First-principles data

[PBE0-D3(BJ) on r²SCAN+rVV10 geometries] phosphosilicate glass (PSG) with P:Si = 1:8 (Si32P4O74 model), reaction P-O + H2O → P-OH + H-O of one molecule with one P-O bond, at one 1.54 Å bond picked as typical, with the attacked P bonded to 4 O, and the leaving O to 1 P and 1 Si at an angle of 157° to the bond (remark: not checked against measurements; the glass is a bond-switching model; other bonds change too): energy of the pre-reaction complex relative to the gas-phase molecule and the bare glass = 0.31 eV
[DFT (r2SCAN)] hydrogen interstitial in a-In2O3, charge -1, with H bonded to In at 1.90 Å, In at 1.96 Å, and 2.46 Å from the nearest O (remark: a learned potential made the glass; this method's wavenumbers just missed their lab check): maximum harmonic vibrational wavenumber of H = 1290 cm^-1, net Bader charge of H = -0.42 e
[r²SCAN+rVV10] (Zn, Ti)-codoped w-AlN with Zn on 16.7% and Ti on 16.7% of cation sites, (0001) film at -1% biaxial strain, one quasi-random Al32Zn8Ti8N48 cell: mean in-plane Born effective charge of N (plane normal to c) = -2.67 e, mean BEC of N along c = -2.83 e
[PBEsol ΔSCF on r²SCAN+rVV10 geometries] bare Rh(111), Br atom (bonded to 3 Rh of the surface; one of 3 alike) of reacted SiBr4 (split into BrSi (on Rh) and 3 × Br (on Rh)), coverage 1.01 per nm² (remark: its lab check passed, but had no case like this; other products may be lower): Fermi-referenced Br 3d5/2 XPS binding energy calibrated to a single measured peak = 69.13 eV
[hybrid DFT (HSE06)] polar orthorhombic (Pca21) ZrO2 with Y on 12.5% of the cation sites and Mo on 6.25% of the cation sites, stress-free, one quasi-random Zr26Y4Mo2O64 cell, single domain, axis 1 the long one and 3 along the polarization as counted from fluorite (remark: not checked against measurements): piezoelectric coefficient e33 = -2.02 C m⁻², piezoelectric coefficient e31 = -3.03 C m⁻², piezoelectric coefficient e32 = -2.17 C m⁻², piezoelectric coefficient e15 = -0.43 C m⁻², piezoelectric coefficient e24 = 0.38 C m⁻²
[ωB97X-D3(BJ)] gas-phase reaction WF6 + Si(OSiH3)3 → WF5 + SiF(OSiH3)3, second reactant: a molecular model of an E′ centre, which is a threefold Si with an unpaired electron; surface modeled: silica: net atomic charge of W in the first product by Hirshfeld partitioning = 0.94 e, length of the newly formed Si–F bond in the second product = 1.58 angstrom, MBO of the newly formed Si–F bond in product 2 = 1.22, Hirshfeld net atomic charge on the silicon atom at the site of reaction in the second product = 0.63 e
[transition-state theory on r²SCAN+rVV10] hydroxylated monoclinic ZrO2(-111) with 4.5 bridging OH nm⁻², reaction MoCl5 → MoCl4* + Cl* at a full inhibitor layer of aniline (bound by aniline + OH* → C6H6N* + H2O; 2.3 per nm²), less one molecule per cell,, 1.33 nm² cell, gas at 10 Pa (remark: not checked against measurements; the product can fall back, so it assumes a further step that takes 1 s; with estimated vibrations): log₁₀ of the net reaction rate per surface site (s⁻¹) at 250 °C, side reactions ignored = -0.9, log₁₀ of the net reaction rate per surface site (s⁻¹) at 400 °C, side reactions ignored = -0.7, log₁₀ of the net reaction rate per surface site (s⁻¹) at 550 °C, side reactions ignored = -0.6
[DD-PBE0] F_i defect in amorphous In-Ga-Zn oxide, cation ratio In:Ga:Zn = 2:1:2, mean over sites, Fermi level at the conduction band minimum, against ½F2 (remark: a learned potential made the glass; not checked against measurements): formation energy in charge state -1 = -3.26 eV
[r²SCAN+rVV10] reconstruction of the fluorinated rutile TiO2 (110) facet with terminally bound and bridging F atoms, after HF adsorption (3.5 molecules nm⁻²), 1.15 nm² cell (remark: a rebuilt layer, which a real surface needn't reach; from a provisional projection; sensitive to the slab's thickness): H-O ICOHP (avg.), added H attached to 1 O = -8.79 eV, average covalent bond order ICOBI between H and O for newly added H bonded to 1 O = 0.68
[r²SCAN+rVV10] HfO2:Si (Pca2₁, Si on 6.25% of cation sites), (001) film at 0% biaxial strain, one quasi-random Hf30Si2O64 cell, single domain, axis 1 the long one and 3 along the polarization as counted from fluorite (remark: not checked against measurements): stiffness tensor element c11 = 306 GPa, stiffness tensor element c22 = 393 GPa, stiffness tensor element c33 = 390 GPa, stiffness tensor element c23 = 137 GPa, stiffness tensor element c13 = 85 GPa, stiffness tensor element c12 = 125 GPa
[ωB97M-V//ωB97X-D3(BJ)] gas-phase fragmentation of the WF3(OH)⁻ anion to WF3⁻ and neutral OH (remark: not checked against measurements): E_diss at 0 K = 4.92 eV
[RPBE//r²SCAN+rVV10] hydroxylated α-Al2O3(0001), with 15.3 bridging OH per nm², reaction O-H* + Al(OiPr)3 → O-Al(OiPr)2* + iPrOH (first ligand exchange), 1.37 nm² cell (remark: not checked against measurements; other bonds change too): overall reaction energy, from separated reactants to separated products = -0.48 eV
[rev-vdW-DF2] elementary step TiNCl3* → TiNCl2* + Cl* at the N/Ti-terminated (100) surface of TiN (remark: this method missed its lab check): forward activation barrier from the adsorbed reactant = 0.66 eV
[HSE06 on r²SCAN geometries] ZnO (P63mc) with H on 6.25% of the O sites (2.6×10²¹ cm⁻³), periodic array of neutral dopants, at the undoped r2SCAN lattice, site symmetry 3m, no spin-orbit coupling (remark: not checked against measurements; another form is close in energy, and other methods may prefer it): Ω_cell × rms electron–dopant matrix element Mkk′ for k and k′ 0.60 Å⁻¹ apart at 1.05 eV from the band edge = 170 eV Å³
[DFT-PBEsol] ScAl (space group Pm-3m), V_Sc-V_Al divacancy (remark: not checked against measurements): binding energy of the complex for Al vacancy and Sc vacancy (> 0 is attractive) = -0.04 eV
[TASK] oxygen vacancy (V_O) close to the interface between amorphous Al2O3 and amorphous InGaZn4O7, 1.9 Å into the amorphous Al2O3 from interface 1, at a site bonded to 4 Al (remark: one site in one model; one charge is only metastable; not converged with the cell's size; a lower structure may be missing; the same calculation in HSE06 missed its lab check): thermodynamic transition level ε(+2/0) relative to the valence band maximum of amorphous InGaZn4O7 = 3.38 eV
[CCSD(T)//ωB97X-D3(BJ)] formation of the FeH⁺/H⁻ ion pair in electron collisions with free FeH2 molecules (remark: not checked against measurements): thermochemical onset at 0 K = 9.68 eV
[rev-vdW-DF2] elementary step CH2CH* + * → CH2* + CH* on Cu(111) (remark: this method missed its lab check): forward activation barrier from the adsorbed reactant = 1.62 eV
[ωB97M-V/SMD//B3LYP-D4] aqueous-phase scission of the germanium–oxygen bond in GeCl2(OH)-OGeH3 (a molecular model for GeO2) by the F⁻ ion, 3 further explicit waters, etchant at 1 mol/L, associative path (remark: this method missed its lab check): third-intermediate (adduct) electronic energy relative to the reactants at infinite separation = -78.8 kJ/mol, TS4 electronic energy relative to infinitely separated reactants (Ge-O bond scission) = -66.1 kJ/mol, relative electronic energy of the product complex (separated reactants set to zero) = -84.2 kJ/mol
[r²SCAN+rVV10//rev-vdW-DF2] elementary step *Si3H8 → *SiH3SiH2SiH2 + *H on tetragonal-phase MoSi2(110) with mixed Mo/Si termination (remark: not checked against measurements; an adsorbate has partly split; a bond is so stretched that an adsorbate may be little more than its pieces): reaction energy with each species adsorbed separately = -0.17 eV
[CCSD(T) with measured sublimation enthalpies] reaction Mo(N(CH3)2)4(g) + 8/3 NH3(g) → Mo(s) + 10/3 N2(g) + 8 CH4(g): change in enthalpy on reaction, ΔH, at 298 K = -6.27 eV
[PBEsol on r²SCAN geometries] substitutional Mo on the Pd site in amorphous Pd80Si20, mean over sites (remark: the same calculation in r2SCAN missed its lab check; a learned potential made the glass; only 1 site gave a value; sites were chosen for an easy hop of the host's atom): difference in vacancy-mediated diffusion activation energy from Pd self-diffusion, taken as barrier difference less vacancy binding energy = 0.14 eV
[PBEsol on r²SCAN+rVV10 geometries] perovskite SrTiO3 with 2 Al for Ti and 1 O vacancy in 8 formula units, lowest arrangement found, stress-free, space group Amm2, pseudocubic axes a ≤ b ≤ c (remark: not checked against measurements; its symmetry isn't settled): average Born effective charge of Al along the a axis = 4.09 e, bb component of the Born effective charge tensor averaged over Al sites = 4.09 e, mean aluminum Born dynamical charge along c = 2.12 e, average Born effective charge of O along the a axis = -2.96 e, bb component of the Born effective charge tensor averaged over O sites = -2.96 e, mean oxygen Born dynamical charge along c = -2.97 e
[LAK on r²SCAN geometries] amorphous gallium zinc oxide with an atomic Ga:Zn ratio of 2:1, O atom (bonded to 3 Ga at 1.86 to 2.02 Å), defect-free, quenched sample 2 (remark: such values missed their lab check; a learned potential made the glass): electric quadrupole coupling constant C_Q of the O-17 nucleus = 3.46 MHz